First-principles data

formula	symmetry	functional	result
trigonal caesium antimony chloride	P-3m1	r2SCAN+rVV10	Cs root mean square displacement (1D RMSD) at 0 K 0.056 Å; Sb root mean square displacement (1D RMSD) at 0 K 0.043 Å; Cl root mean square displacement (1D RMSD) at 0 K 0.073 Å
α-gallium(III) fluoride	-	r2SCAN meta-GGA	Ga root mean square displacement (1D RMSD) at 0 K 0.036 Å; F root mean square displacement (1D RMSD) at 0 K 0.060 Å
Mg3V2Al18	Fd-3m	r2SCAN meta-GGA	Mg root mean square displacement (1D RMSD) at 0 K 0.065 Å; V root mean square displacement (1D RMSD) at 0 K 0.037 Å; Al root mean square displacement (1D RMSD) at 0 K 0.054 Å
MgCdZn2O4	I-42m	r2SCAN meta-GGA	Mg root mean square displacement (1D RMSD) at 0 K 0.050 Å; Cd root mean square displacement (1D RMSD) at 0 K 0.041 Å; Zn root mean square displacement (1D RMSD) at 0 K 0.044 Å; O root mean square displacement (1D RMSD) at 0 K 0.055 Å
TaMnCoAl	F-43m	r2SCAN meta-GGA	Ta root mean square displacement (1D RMSD) at 0 K 0.026 Å; Mn root mean square displacement (1D RMSD) at 0 K 0.035 Å; Co root mean square displacement (1D RMSD) at 0 K 0.036 Å; Al root mean square displacement (1D RMSD) at 0 K 0.045 Å
MgMnGe2O6	C2/c	r2SCAN+U	Mg root mean square displacement (1D RMSD) at 0 K 0.052 Å; Mn root mean square displacement (1D RMSD) at 0 K 0.043 Å; Ge root mean square displacement (1D RMSD) at 0 K 0.035 Å; O root mean square displacement (1D RMSD) at 0 K 0.055 Å
Gd3BiO7	Cmcm	r2SCAN meta-GGA	Gd root mean square displacement (1D RMSD) at 0 K 0.032 Å; Bi root mean square displacement (1D RMSD) at 0 K 0.026 Å; O root mean square displacement (1D RMSD) at 0 K 0.058 Å
Lu4Hf3O12	P-1	r2SCAN meta-GGA	Lu root mean square displacement (1D RMSD) at 0 K 0.029 Å; Hf root mean square displacement (1D RMSD) at 0 K 0.027 Å; O root mean square displacement (1D RMSD) at 0 K 0.053 Å
CaYRh2Zn	Imm2	r2SCAN meta-GGA	Ca root mean square displacement (1D RMSD) at 0 K 0.051 Å; Y root mean square displacement (1D RMSD) at 0 K 0.042 Å; Rh root mean square displacement (1D RMSD) at 0 K 0.041 Å; Zn root mean square displacement (1D RMSD) at 0 K 0.046 Å
Ca4Bi2O9	P-3c1	r2SCAN meta-GGA	Ca root mean square displacement (1D RMSD) at 0 K 0.046 Å; Bi root mean square displacement (1D RMSD) at 0 K 0.028 Å; O root mean square displacement (1D RMSD) at 0 K 0.058 Å
Ba3ScRhO6	R-3c	r2SCAN meta-GGA	Ba root mean square displacement (1D RMSD) at 0 K 0.035 Å; Sc root mean square displacement (1D RMSD) at 0 K 0.039 Å; Rh root mean square displacement (1D RMSD) at 0 K 0.030 Å; O root mean square displacement (1D RMSD) at 0 K 0.057 Å
TaRu3	Pm-3m	r2SCAN meta-GGA	Ta root mean square displacement (1D RMSD) at 0 K 0.030 Å; Ru root mean square displacement (1D RMSD) at 0 K 0.033 Å